Computed values

With r2SCAN+rVV10, we obtain for zinc blende AlN with C on 2.08% of the anion sites and O on 2.08% of the anion sites (stress-free, Al48CN46O cell) a volume per cation site of 20.86 Å³.
Calculations on a nearest-neighbor Si_N–Al_Si pair in beta-silicon nitride (on the N site with 3 Si neighbours at a mean 1.73 Å, net spin 1 μB at charge +3 and 0 μB at charge +2, in a metastable form at charge +3) with DFT-r2SCAN (remark: it has rearranged away from the named sites; one charge is never the lowest (negative U); one charge would lose its carrier to a band) yield a mass-weighted displacement ΔQ between the charge states (+3/+2) of 1.37 amu^½ Å and a largest displacement of an atom between the charge states (+3/+2) of 0.12 Å.
With DFT-HSE06, we obtain for a nearest-neighbor Y_Zr–Y_Zr pair in zircon (ZrSiO₄) (charge -1, spin 1/2, about Cs symmetry, nucleus: O with 1 Si at 1.62 Å, 1 Zr at 2.11 Å and 1 Y at 2.39 Å, 2.85 Å from the atom with the most spin, mean of 2 alike) a principal ¹⁷O hyperfine value (smallest in size) of 1.22 MHz, a principal ¹⁷O hyperfine value (middle in size) of 1.34 MHz, a principal ¹⁷O hyperfine value (largest in size) of -11.3 MHz and a core-polarization part of the isotropic ¹⁷O hyperfine coupling of 3.30 MHz.
With r2SCAN+rVV10//rev-vdW-DF2, we obtain for scission of surface-bound Zn(C₂H₅)₂ into surface-bound Zn(C₂H₅) and C₂H₅ on Rh(111) predosed with Zn to 15.9 atoms/nm² (1.01 nm² cell) (remark: the same calculation in rev-vdW-DF2 missed its lab check on clean surfaces' barriers; the slab's lower magnetic state isn't used) an activation barrier from the adsorbed reactant of 0.10 eV and an energy of the transition state relative to the gas-phase reactant of -0.62 eV.
Calculations on antipolar orthorhombic Pbca HfO₂ with a titanium cation fraction of 6.25% (clamped to the polar phase's (111) plane at -2% biaxial strain, in its own lowest orientation, one quasi-random Hf30Ti2O64 cell) with HSE06 on r2SCAN+rVV10 geometries (remark: not checked against measurements) yield a highest filled level relative to the polar Pca21 film's (aligned at the anions) of -0.13 eV and a lowest empty level relative to the polar Pca21 film's (aligned at the anions) of -0.06 eV.
With PBE0-D3(BJ) on r2SCAN+rVV10 geometries, we obtain for the reaction Ge-Se + HF → Ge-F + H-Se of one molecule with one Ge-Se bond in GeSe glass (lowest found in a search over such bonds) (remark: barely checked against measurements; a learned potential made the glass; probably about 0.2 eV too low, to judge by coupled cluster on molecules; the attacked bond doesn't fully break) a transition-state energy (relative to the free gas and the empty glass) of 0.42 eV.
With HISS, we obtain for the Se_O defect in beta-gallium oxide (on the O site with 4 Ga neighbours at a mean 2.01 Å, net spin 1 μB at charge +5 and 0 μB at charge +4) (remark: it has rearranged away from the named sites; one charge is never the lowest (negative U); an unsure charge correction; from an extrapolated curve; such barriers missed their lab check, and real ones can be far lower) a classical capture barrier from the configuration-coordinate curves (electron capture at charge +5) of 1.14 eV.
Calculations on an O atom (bonded to 4 In; 2.90 Å from the defect) at an O vacancy holding one H (charge +1; as H on metal; the missing O was bonded to 3 In and 1 Zn; nearest metals In at 2.2 Å, In at 2.3 Å, Zn at 2.5 Å, In at 2.6 Å and Ga at 3.3 Å) in a-InGaZnO (In:Ga:Zn = 4:1:1) with DFT-r2SCAN (remark: not checked against measurements; a learned potential made the glass; without the cell's charged background, about 0.2 eV higher per unit of positive charge; with the core hole its sign may differ) yield an initial-state O 1s binding-energy shift (relative to its element's mean in the defect-free film) of 0.01 eV and an initial-state O 1s binding-energy shift (relative to the same atom without the defect) of 0.02 eV.
Calculations on a nearest-neighbor Mg_Al–B_Al pair in aluminum nitride (charge +1, spin 1, about Cs symmetry, nucleus: Al with 4 N at 1.87 to 1.92 Å, 1.92 Å from the atom with the most spin) with r2SCAN on HSE06 geometries (remark: the isotropic part lacks core polarization) yield an isotropic ²⁷Al hyperfine coupling a of -12.6 MHz and an axial ²⁷Al hyperfine coupling b (A∥ = a + 2b) of 0.53 MHz.
With LC-ωPBE-D3(BJ)/SMD//B3LYP-D4, we obtain for the reaction of Si(OH)₃-OH with the HF₂⁻ ion in water that breaks the Si-O bond (4 further explicit waters, etchant at 1 mol/L, associative path) (remark: this method missed its lab check) a Gibbs energy of the reactant complex relative to the separated reactants (25 °C) of 10.0 kJ/mol, a Gibbs energy of the first transition state relative to the separated reactants (Si-F forms and H transfer, 25 °C) of 55.1 kJ/mol, a Gibbs energy of the first intermediate relative to the separated reactants (adduct, 25 °C) of 35.0 kJ/mol, a Gibbs energy of the second intermediate relative to the separated reactants (adduct, 25 °C) of 25.2 kJ/mol, a Gibbs energy of the third transition state relative to the separated reactants (Si-O breaks, 25 °C) of 31.3 kJ/mol and a Gibbs energy of the product complex relative to the separated reactants (25 °C) of 0.8 kJ/mol.
With DFT (LDA), we obtain for a CuInP2S6-type monolayer of CuGaP2Se6 at the transition state of uniform reversal with its dipole like the polar form's (the polar form is taken with its dipole pointing up, in an applied vertical field D/ε0, positive upward, atoms held fixed) (remark: not checked against measurements) an energy relative to its polar form at -2 V/nm of 17.52 meV per 10-atom cell, an energy relative to its polar form at -1 V/nm of 19.78 meV per 10-atom cell, an energy relative to its polar form at -0.4 V/nm of 21.18 meV per 10-atom cell, an energy relative to its polar form at 0 V/nm of 22.13 meV per 10-atom cell, an energy relative to its polar form at 0.4 V/nm of 23.09 meV per 10-atom cell and an energy relative to its polar form at 1 V/nm of 24.57 meV per 10-atom cell.
With DFT-HSE06, we obtain for a regular Si-Si bond with added H and Cl near the interface of Si4O5N2 on Si(001) (1.0 Å into the Si from interface 1) (remark: one site in one model; the defect moves or rebonds away from this site) a net spin moment (charge state -2) of 0.00 μB.
With r2SCAN-D4/SMD//B3LYP-D4, we obtain for acid hydrolysis of the Al–P bond in the AlP cluster model Al(OH)₂(H₂O)-PH₂ by aqueous H₃O⁺ (3 further explicit waters, etchant at 1 mol/L, hydrolysis) (remark: this method missed its lab check; the metal has fewer neighbors than in many solids, so may react far more easily than its film; the metal may hold too few waters; ωB97M-V's barriers on metals are below measured ones) a Gibbs energy barrier at 25 °C (largest rise from the reactants or any minimum reached first) of 28.2 kJ/mol and a log10 of the Eyring rate per bond in s⁻¹ (25 °C, 1 mol/L of etchant) of 7.8.
With r2SCAN-D4//ωB97X-D3(BJ), we obtain for the reaction CpIn(g) + HCl(g) → InCl(g) + C5H6(g) (remark: the same calculation in ωB97M-V missed its lab check on activation energies) an activation enthalpy at 298 K (from separated reactants, singlet path) of 18.4 kJ/mol.
Calculations on an O atom (neighbours In at 2.00 Å (which has 4 O), In at 2.02 Å (4 O); 1.95 Å from the defect) with the most spin in its sphere at an O vacancy holding one H (charge 0; as H on metal; the missing O was bonded to 3 In; nearest metals In at 2.2 Å, In at 2.3 Å, In at 2.4 Å, Zn at 3.2 Å and In at 3.7 Å) in amorphous InGaZnO4 of low density (4.75 g/cm³) with HSE06 on r2SCAN geometries (remark: a learned potential made the glass; it may ionize in a larger cell; this form is never the stable one in HSE06) yield a net s spin on the atom (in its PAW sphere) of 0.006 electrons and a net p spin on the atom (in its PAW sphere) of 0.187 electrons.
With PBE0-D3(BJ) on r2SCAN+rVV10 geometries, we obtain for one H2O molecule in amorphous LaAlO3 (remark: not checked against measurements; a learned potential made the glass; for the intact gas, which may also react with the glass; may be too low, as a cell with no path isn't counted; in some cells the gas reacts beyond the saddle, or one of the path's saddles is unconfirmed, so the barrier may be too low, or a lower path may be missing) a barrier to permeation (highest point of the easiest path through the glass, relative to the free gas, median from one cell) of 1.56 eV and a barrier to diffusion (highest point of the easiest path through the glass, relative to the lowest site, median from one cell) of 2.68 eV.
Calculations on an N atom (bonded to 1 H at 1.01 Å and 3 Ga at 1.95 to 1.96 Å; bonded to the added H; 4.0 Å into the Al0.25Ga0.75N from the interface at the metal face (0001) of Al0.25Ga0.75N) at interstitial H (charge +1; 3.9 Å into the Al0.25Ga0.75N from the interface at the metal face (0001) of Al0.25Ga0.75N) in a stack of Si₃N₄/Al₀.₂₅Ga₀.₇₅N (polar faces) with HSE06 ΔSCF (remark: atoms' shifts narrowly missed their lab check; one small model of the interface) yield a core-level N 1s binding-energy shift (relative to the mean line inside the Al0.25Ga0.75N without the defect) of 1.35 eV.
Calculations on a nearest-neighbor O_C–Ge_C pair in diamond (carbon) (charge +2, atom: O with 3 C at 1.63 to 1.64 Å and 1 Ge at 1.82 Å, part of the defect) with r2SCAN ΔSCF (remark: such values missed their lab check; one k-point can split like atoms by about 0.3 eV) yield an initial-state part of the O 1s shift (relative to interstitial O at charge 0) of 6.38 eV.
Calculations on an In atom (bonded to 5 O at 2.06 to 2.26 Å) in amorphous In-Ga-Zn oxide (In:Ga:Zn = 3:1:1) (defect-free, quenched sample 7) with DFT-r2SCAN (remark: such values missed their lab check, which had only other elements; a learned potential made the glass; the sign means little, as η is near 1) yield a quadrupole coupling C_Q of ¹¹⁵In of -119 MHz and a field-gradient asymmetry η of 0.98.
Calculations on the Alᵢ defect in gallium phosphide (charge +1, no free-carrier scattering, 1e20 defects/cm³, 300 K, relaxation-time approximation) with r2SCAN + T-matrix and Boltzmann transport (remark: this method missed its lab check on dopants that give free carriers; the defect's scattering is probably a little low; may not be converged in the phonon mesh) yield a phonon frequency (below which 50% of the heat is carried) of 1.2 THz and a phonon mean free path (below which 50% of the heat is carried) of 800 nm.
With DFT-PBEsol, we obtain for hafnium oxide (Pca2₁, orthorhombic) (polar orthorhombic structure, axes b < c < a, in tension along [100], other stresses relaxed) (remark: the same calculation in r2SCAN missed its lab check; the functionals may not fail in the same way) an ideal tensile strength (first peak of the true stress) of 13.0 GPa.
With CCSD(T)//ωB97X-D3(BJ), we obtain for Mo(OH)₂F₄ + H₂O → Mo(OH)₃F₃ + HF (gas-phase protonolysis) (remark: the same calculation in ωB97M-V missed its lab check on activation energies; its basis overbinds saddles with such heavy atoms, so the barrier is probably too low) an activation enthalpy at 298 K (from separated reactants, singlet path) of 36.7 kJ/mol.
Calculations on substitutional Bi in iridium (Ir) (Fm-3m) with DFT-r2SCAN yield a Bader charge of Bi of 0.95 e, a magnetic moment of Bi of 0 μB, a relaxation volume of 8.2 Å³ and a shortest Bi-Ir distance of 2.78 Å.
With rev-vdW-DF2, we obtain for the reaction CHC(C)NH* → CHC(C)N* + H* on Co/Si-terminated CoSi2(110) (remark: this method missed its lab check) an activation barrier from the adsorbed reactant of 0.99 eV.
With DFT-r2SCAN, we obtain for a Ga atom (bonded to 5 O; 3.22 Å from the defect) at an O vacancy (charge 0; the missing O was bonded to 1 Ga and 3 Zn; nearest metals Zn at 1.2 Å, Ga at 1.4 Å, Zn at 3.0 Å, Zn at 3.2 Å and Ga at 3.2 Å) in a-InGaZnO (In:Ga:Zn = 1:3:2) (remark: not checked against measurements; a learned potential made the glass; includes a lasting rearrangement of the glass; with the core hole its sign may differ) an initial-state Ga 1s binding-energy shift (relative to its element's mean in the defect-free film) of -0.16 eV and an initial-state Ga 1s binding-energy shift (relative to the same atom without the defect) of -0.03 eV.
Calculations on W_3 adsorbed on pristine rutile TiO₂(110) with r2SCAN+rVV10 (remark: depends on the slab's thickness; this method missed its lab check; reactions weren't searched for, so a lower one may exist) yield an energy of a form that breaks surface bonds, relative to the lowest intact form of -0.65 eV.
With transition-state theory on r2SCAN+rVV10, we obtain for a single W adatom on Cu(111) with Co in a quarter of its top layer (remark: not checked against measurements; the adatom is metastable, as it's lower once it enters or rearranges the surface; the added element's arrangement is assumed; the prefactor is assumed, and may be tenfold off) a rate per path of hopping in the easiest direction (25 °C) of 4.5e-05 s⁻¹, a rate per path of hopping in the easiest direction (100 °C) of 0.16 s⁻¹, a rate per path of hopping in the easiest direction (250 °C) of 1900 s⁻¹ and a rate per path of hopping in the easiest direction (400 °C) of 360000 s⁻¹.
With r2SCAN with HSE06 band edges + a hydrogenic model with r2SCAN's band mass, we obtain for the Bi_Sr defect in cubic perovskite strontium titanate (in the growth that favours it most, with chemical potentials relative to the elements of 0 eV for Bi and -4.97 eV for Sr) (remark: not checked against measurements) a formation energy with Fermi level at valence band top (charge 0) of 1.04 eV.
Calculations on Al(C₂H₅)I₂ + HI → AlI₃ + C₂H₆ (gas-phase protonolysis) with PW6B95-D3(BJ)//ωB97X-D3(BJ) (remark: the same calculation in ωB97M-V missed its lab check on activation energies) yield an activation enthalpy at 298 K (from separated reactants, singlet path) of 9.2 kJ/mol.
Calculations on a nearest-neighbor C_Si–Bi_Si pair in silicon (charge 0, spin 1/2, about C3v symmetry, nucleus: Si with 4 Si at 2.35 to 2.36 Å, 3.45 Å from the atom with the most spin, mean of 3 alike) with DFT-HSE06 (remark: the isotropic part lacks core polarization) yield a principal ²⁹Si hyperfine value (smallest in size) of -10.6 MHz, a principal ²⁹Si hyperfine value (middle in size) of -11.2 MHz and a principal ²⁹Si hyperfine value (largest in size) of -13.4 MHz.
Calculations on an extra Ni atom in hydrogenated amorphous silicon carbonitride (SiCN:H) with 21% H (charge 0, mean over cells) with DFT-r2SCAN (remark: not checked against measurements; the glass is a bond-switching model; the guest binds to a flaw of the glass in some cells) yield a barrier to migrate 10 Å from its lowest site of 2.34 eV.
With ωB97X-D3(BJ), we obtain for the metathesis reaction InCl₃ + SiH₂I₂ → InCl₂I + SiH₂ClI in the gas phase a reaction entropy at 298 K and 1 bar of 13.0 J/(mol K) and a zero-point contribution to the reaction enthalpy of 0.9 kJ/mol.